formula	case	functional	remark	W 4f7/2 binding energy (referenced to the Fermi level, calibrated to one measured line) [eV]	W 4f7/2 binding energy shift relative to the substrate peak [eV]	initial-state component of the W 4f7/2 binding energy shift with respect to the substrate line [eV]	final-state contribution to the W 4f7/2 core-level shift relative to the substrate peak [eV]
pristine W(110)	surface W atom (bonded to 10 W, and to O of the adsorbate; 0.1 Å above the adsorbate-free surface's top heavy atom; one of 4 alike) beside reacted BuPO3H2 (split into C4H10O2P (on W) and OH (on W)), coverage 0.67 per nm²	r2SCAN ΔSCF on r2SCAN+rVV10 geometries	its lab check passed, but had no case like this; other products may be lower	31.37	-0.02	0.16	-0.18